Computed values

TiCl4 (P2/c), on the lattice of ZrCl4; PBE+D3(BJ) (remark: without LO-TO splitting); top optical phonon: 437 cm⁻¹